Ruddlesden–Popper Co$_2$Sr$_3$O$_5$Cl$_2$, +1.5% [110] uniaxial strain by PBE+D3(BJ) → DOS within ~0.4 eV of E$_F$ 0.587 states/eV per atom, spin polarisation near the Fermi level -67.48 %, energy relative to the unstrained structure 1.455 meV/atom, σ (uniaxial, tension positive) 1.635 GPa
SiSe$_2$ (Pa$\bar{3}$, #205) by rev-vdW-DF2 → DOS within ~0.4 eV of E$_F$ 0.450 states/eV per atom, energy difference ΔE with respect to the Ibam phase 356.2 meV/atom
Mo$_2$NbZr$_3$N$_6$ (Cm, #8), (010) plane strained biaxially by +0.5% by DFT (r2SCAN) → DOS within ~0.4 eV of E$_F$ 0.237 states/eV per atom, energy relative to the unstrained structure 0.990 meV/atom, avg. in-plane stress (+ = tension) 2.914 GPa
ordered PtS$_{0.75}$Se$_{1.25}$ (P3m1, #156), P3m1 ordering, 38% unlike pairs by r2SCAN+D3(BJ) → DOS within ~0.4 eV of E$_F$ 0.191 states/eV per atom, E − E(P3m1 order, 25% unlike pairs) 1.343 meV/atom
GeSi$_5$C$_5$Sn (P3m1, #156), (0001) plane strained biaxially by +1.2% by GFN1-xTB (tight binding) → DOS within ~0.4 eV of E$_F$ 0.259 states/eV per atom
CoMnSc$_{12}$Te$_4$ (P$\bar{6}$2m, #189), under 4 GPa pressure by AM05 → DOS within ~0.4 eV of E$_F$ 0.973 states/eV per atom
ordered Cd$_{0.5}$Hg$_{0.5}$V$_2$O$_4$ (F$\bar{4}$3m, #216) by DFT (LDA) (remark: not the ground state; doubtful) → DOS within ~0.4 eV of E$_F$ 0.862 states/eV per atom, spin polarisation near the Fermi level 71.85 %
Al$_8$Mn$_4$Hf (I4/mmm, #139) by DFT (PBE) → DOS within ~0.4 eV of E$_F$ 0.667 states/eV per atom
Ga$_4$O$_3$ (P2$_1$/m, #11) by DFT (LDA) → DOS within ~0.4 eV of E$_F$ 0.126 states/eV per atom
Fe$_5$B$_2$Si (I4/mcm, #140), +0.75% [001] uniaxial strain by AM05 → DOS within ~0.4 eV of E$_F$ 0.891 states/eV per atom, spin polarisation near the Fermi level -42.09 %, maximum site-projected spin moment 2.070 Bohr magnetons
AuO2 (Fd-3m) by DFT (PBEsol) (remark: doubtful) → DOS within ~0.4 eV of E$_F$ 0.912 states/eV per atom
Ni$_4$GeS$_8$ (F$\bar{4}$3m, #216) by RPBE → DOS within ~0.4 eV of E$_F$ 0.652 states/eV per atom
Ni$_2$Co$_4$Hf$_3$Si$_6$ (F222, #22) by DFT (PBEsol) → DOS within ~0.4 eV of E$_F$ 0.625 states/eV per atom
Ga$_2$NAs (Cm, #8), (001) plane strained biaxially by +0.5% by DFT (PBEsol) → DOS within ~0.4 eV of E$_F$ 0.084 states/eV per atom, energy relative to the unstrained structure 0.409 meV/atom, avg. in-plane stress (+ = tension) 0.815 GPa
ordered Zr$_{0.75}$Ti$_{0.25}$Zn$_2$ (R3m, #160) by DFT (PBEsol) → DOS within ~0.4 eV of E$_F$ 0.993 states/eV per atom
IrRuTi$_2$O$_8$ (Cmm2, #35), -3% [010] uniaxial strain by DFT (PBE) → DOS within ~0.4 eV of E$_F$ 0.423 states/eV per atom, spin polarisation near the Fermi level -1.99 %, maximum site-projected spin moment 0.487 Bohr magnetons, energy relative to the unstrained structure 9.992 meV/atom, σ (uniaxial, tension positive) -9.649 GPa
NbZrHf$_4$N$_6$ (P3m1, #156), (0001) plane strained biaxially by -1.5% by DFT (PBE) → DOS within ~0.4 eV of E$_F$ 0.321 states/eV per atom, avg. in-plane stress (+ = tension) -7.236 GPa
In$_8$CuZnMn$_2$ (P422, #89) by DFT (PBEsol) → DOS within ~0.4 eV of E$_F$ 0.570 states/eV per atom, spin polarisation near the Fermi level -1.44 %, maximum site-projected spin moment 3.164 Bohr magnetons
Fe$_3$N$_4$ (Fd$\bar{3}$m, #227) by r2SCAN+rVV10 → DOS within ~0.4 eV of E$_F$ 0.538 states/eV per atom, spin polarisation near the Fermi level -12.86 %, maximum site-projected spin moment 2.108 Bohr magnetons
AuIn$_2$Sb$_3$ (Cc, #9) by DFT (PBEsol) → DOS within ~0.4 eV of E$_F$ 0.489 states/eV per atom, energy per atom referenced to the Imm2 atomic arrangement 0.458 meV/atom
Ti3Nb3Al2C4 (P3m1) by revPBE → DOS within ~0.4 eV of E$_F$ 0.358 states/eV per atom
La2Pd2ZnSn (No. 7), +1.2% biaxial strain in the (100) plane by DFT (PBEsol) → DOS within ~0.4 eV of E$_F$ 0.686 states/eV per atom, energy relative to the unstrained structure 0.474 meV/atom, avg. in-plane stress (+ = tension) 0.101 GPa
ordered Hf$_{0.5}$Ti$_{0.5}$N (P4/mmm, #123) by DFT (PBEsol) → DOS within ~0.4 eV of E$_F$ 0.371 states/eV per atom
MoTaN$_2$ (P$\bar{6}$, #174), +1% [11$\bar{2}$0] uniaxial strain by DFT (PBE) → DOS within ~0.4 eV of E$_F$ 0.470 states/eV per atom, energy relative to the unstrained structure 0.999 meV/atom, σ (uniaxial, tension positive) 2.877 GPa
Si$_6$C$_5$ (C2/m, #12) by vdW-DF-cx → DOS within ~0.4 eV of E$_F$ 0.236 states/eV per atom
ordered W$_{0.5}$Mo$_{0.5}$Al$_5$ (P312, #149), under 8 GPa pressure by DFT (PBE) → DOS within ~0.4 eV of E$_F$ 0.181 states/eV per atom
MoTi$_3$Si$_2$C$_6$ (C2, #5), (001) plane strained biaxially by +2% by DFT (PBEsol) → DOS within ~0.4 eV of E$_F$ 0.464 states/eV per atom, energy relative to the unstrained structure 5.753 meV/atom, avg. in-plane stress (+ = tension) 3.740 GPa
Fe$_3$CrGe$_8$ (C222, #21) by optB88-vdW → DOS within ~0.4 eV of E$_F$ 0.566 states/eV per atom, spin polarisation near the Fermi level -9.62 %, maximum site-projected spin moment 1.383 Bohr magnetons
TaNbCo4 (P-6m2), no spin by DFT (PBE) → DOS within ~0.4 eV of E$_F$ 1.517 states/eV per atom, relative energy (reference: run with ferromagnetic initial moments) 2.20 meV per Co atom
CuSn$_2$O$_3$ (P4/nmm, #129) by DFT (LDA) → DOS within ~0.4 eV of E$_F$ 0.222 states/eV per atom
PtCo$_3$RuSi$_{10}$ (Cm, #8), under 12 GPa pressure by DFT (r2SCAN) → DOS within ~0.4 eV of E$_F$ 0.214 states/eV per atom
Sn$_4$AgAu$_3$ (Pmma, #51), using the Au$_3$CuSn$_4$ cell parameters by MS2 → DOS within ~0.4 eV of E$_F$ 0.348 states/eV per atom